Calculated properties

With r2SCAN-D4//ωB97X-D3(BJ), we obtain for Mn(CF3)(CO)3⁻ formation from gaseous Mn(CF3)(CO)4 by electron-induced dipolar dissociation with loss of CO⁺ (remark: not checked against measurements; the double hybrid and the other functionals disagree) an Eth (thermochemical, 0 K) of 13.06 eV. Calculations on gaseous Cr(CO)5(N2) (name: pentacarbonyl(dinitrogen)chromium) with binary-encounter-Bethe (BEB) theory on G0W0 levels//ωB97X-D3(BJ) (remark: not checked against measurements) yield a maximum of the total ionization cross section σ_ion(E) for electron collisions of 22.0 Å² and an electron impact energy at maximum σ_ion of 94 eV. Calculations on a single Ru adatom on fluorinated α-Al2O3(0001), with 15.3 bridging F per nm² (before reaction with the surface) with rev-vdW-DF2 (remark: the same calculation in r2SCAN+rVV10 missed its lab check) yield a −E_ads, relative to the free atom (positive for stable adsorption) of 0.13 eV. With r2SCAN + Landauer transport, we obtain for Ti at the Σ5 (310)[001] symmetric tilt grain boundary in bcc W (substituting for W, 1.26 solute atoms per nm²) (remark: this method missed its lab check on pure metals' clean boundaries; the solute hardly binds there; the solute's site lies off the boundary plane; may not be converged) a segregation-induced change in GB specific resistance of 0.070 fΩ m², an AR of 1.21 fΩ m², an average reflection probability R of 51.2 % and a specific Landauer conductance (per unit area) of 0.4242 ×10¹⁵ S/m². With rev-vdW-DF2//r2SCAN+rVV10, we obtain for the reaction Zr(OCH3)2* + F* + CH3OH(g) → Zr(OCH3)3* + HF(g) at a top Zr atom (originally bonded to 6 F) on amorphous ZrF4 (1.39 nm² cell) (remark: not checked against measurements; a state may be metastable; one site of one small amorphous model) a reaction energy of ligand uptake of 0.27 eV. With r2SCAN, we obtain for an O atom (bonded to 2 In and 2 Zn; 3.48 Å from the defect) at interstitial H (charge +1; as a hydroxyl; nearest metals Zn at 2.4 Å, Zn at 2.5 Å, In at 2.6 Å, In at 2.7 Å and In at 2.7 Å) in amorphous In-Zn-O with In:Zn = 1:3 (remark: such values missed their lab check; a learned potential made the glass) a nuclear quadrupole coupling constant C_Q of ¹⁷O of -2.45 MHz and an asymmetry parameter η of the electric field gradient tensor of 0.49. With transition-state theory with Eckart tunneling on ωB97M-V//ωB97X-D3(BJ), we obtain for MoCl3I + HI → MoCl2I2 + HCl (gas-phase protonolysis) (remark: this method missed its lab check on rates; part of the path wasn't followed, so the barrier may be higher) a log₁₀ reaction probability per collision (100 °C, high-pressure limit) of -11.3, a log₁₀ reaction probability per collision (200 °C, high-pressure limit) of -9.8, a log₁₀ reaction probability per collision (300 °C, high-pressure limit) of -8.7 and a log₁₀ reaction probability per collision (400 °C, high-pressure limit) of -8.0. Calculations on interstitial Pd in amorphous Ti47N33O20 (initially placed in the largest voids and relaxed, averaged over sites) with r2SCAN (remark: a learned potential made the glass) yield a Pd Bader charge at the local minimum of -0.57 e, a Bader atomic volume of Pd in the relaxed resting position of 19.9 Å³, a m_Pd at the local minimum of 0 μB and a shortest interatomic distance from Pd after relaxation of 2.26 Å. Calculations on an O atom (bonded to 2 In and 1 Ga; 3.07 Å from the defect) at an O vacancy with one H 3.4 Å away (charge -1; as H on metal; the missing O was bonded to 3 In and 1 Ga; the metals nearest to the vacant site are Ga at 1.5 Å, Zn at 1.9 Å, Ga at 2.2 Å, Zn at 3.2 Å and Ga at 3.3 Å) in amorphous InGaZnO4 with r2SCAN (remark: such values missed their lab check; a learned potential made the glass; metals trap two of the electrons, and in HSE06 such forms are almost never as stable as charge +1) yield a nuclear quadrupole coupling constant C_Q of ¹⁷O of -5.44 MHz and an asymmetry parameter η of the electric field gradient tensor of 0.58. Calculations on a C dangling bond (backed by three C, a C on a Si site of the top layer) with added Br near the interface of SiO2 on the polar faces of 4H-SiC (model 4) (1.1 Å into the 4H-SiC from its (0001) silicon-face interface with SiO2 (interface 1)) with HSE06 (remark: one site in one model; the site was built around H, so may be tight; a lower structure may be missing; its depth differs with its charge; not checked against measurements) yield a dissociation energy for release of a free Br atom, defect charge q = 0 in both initial and final states of 1.43 eV, a binding energy of Br relative to the gas-phase atom (Fermi energy at the valence-band maximum of 4H-SiC, positive if favourable) of -0.05 eV, a Br binding energy Eb (free-atom reference, positive if bound, EF at 4H-SiC midgap) of 1.43 eV and an energy released on binding a free Br atom with the Fermi level at the bottom of the 4H-SiC conduction band of 1.43 eV. Calculations on an O atom (bonded to 3 Ga; 2.87 Å from the defect) at an O vacancy holding one H (charge -1; as H on metal; the missing O was bonded to 2 Ga and 2 Zn; nearest metals Zn at 1.6 Å, Ga at 1.8 Å, Ga at 2.1 Å, Zn at 2.2 Å and Ga at 3.2 Å) in amorphous Ga-Zn-O with Ga:Zn = 5:1 with r2SCAN (remark: such values missed their lab check; a learned potential made the glass; metals trap two of the electrons) yield a nuclear quadrupole coupling constant C_Q of ¹⁷O of 5.75 MHz and an asymmetry parameter η of the electric field gradient tensor of 0.17. Calculations on a substitutional titanium impurity at the tin site in tetragonal rutile SnO2 (net spin moment: 1 μB for charge +1, 0 μB for charge 0) with HISS (remark: such values missed their lab check) yield a vertical luminescence energy for conduction-band electron capture, initial defect charge +1 of 1.68 eV and an optical ionization energy (vertical) for hole detrapping from charge +1 of 2.37 eV. Calculations on Re on Cd's site in zinc-blende CdTe (F-43m) (net spin 4 μB at charge +1 and 5 μB at charge 0, in a metastable form at charge +1) with r2SCAN (remark: such barriers missed their lab check, and real ones can be far lower) yield a classical electron capture barrier at charge +1 from the configuration coordinate diagram of 0.11 eV, a Marcus barrier for electron capture in charge state +1 of 0.13 eV and a Marcus activation energy for hole capture by the defect in charge state 0 of 0.07 eV. Calculations on the reaction 2 Ni(acac)2(g) + 7 Al(C2H5)3(g) → Ni2Al3(s) + 4 Al(C2H5)2(acac)(g) + 13 C2H4(g) + 13/2 H2(g) (acac: acetylacetonate) with CCSD(T) with measured sublimation enthalpies and rev-vdW-DF2's formation energy of the solid yield a ΔHr at 298 K of -2.32 eV. Calculations on an O atom (bonded to 1 In and 3 Zn; 3.94 Å from the defect) at an O vacancy holding two H (charge +2; as one H on metal and a hydroxyl; the missing O was bonded to 2 In and 2 Zn; nearest metals In at 2.1 Å, Zn at 2.1 Å, Zn at 2.4 Å, In at 2.8 Å and Zn at 3.0 Å) in amorphous In-Zn oxide (In:Zn = 1:2) with HSE06 on r2SCAN geometries (remark: such values missed their lab check; a learned potential made the glass) yield a nuclear quadrupole coupling constant C_Q of ¹⁷O of 3.21 MHz. With LAK on r2SCAN geometries, we obtain for an In atom (bonded to 5 O; to 6 O without the defect; 2.16 Å from the defect) at an O vacancy (charge 0; the missing O was bonded to 1 In, 2 Ga and 1 Zn; nearest metals Ga at 1.6 Å, Ga at 1.6 Å, In at 2.2 Å, Zn at 2.4 Å and In at 3.7 Å) in amorphous In-Ga-Zn oxide (In:Ga:Zn = 2:1:1) (remark: such values missed their lab check, which had only other elements; a learned potential made the glass; the sign means little, as η is near 1) a ¹¹⁵In NMR quadrupolar coupling parameter C_Q of -204 MHz.